DFT results

Compound, Case, Theory, Surface-normal KE of GeCl at 14.89 fs [eV], Surface-normal KE of GeCl at 30.22 fs [eV], Surface-normal KE of GeCl at 47.61 fs [eV], Surface-normal KE of GeCl at 72.01 fs [eV], Surface-normal KE of GeCl at 95.86 fs [eV], Surface-normal KE of GeCl at 127.66 fs [eV]
H-capped Si0.5Ge0.5(100)-(2×1) surface (one H per dimer atom) in which 6.5 H per nm² have been exchanged for Cl, "recoil ejection of GeCl from the surface, GeCl with 3 Ge-Si bonds to the surface given 7.902 eV of translational energy straight out along the normal, its Ge starting 2.09 Å under the highest atom, single run in a 1.22 nm² cell at 0 K", r2SCAN molecular dynamics, 6.98, 5.11, 3.33, 2.31, 1.75, 1.22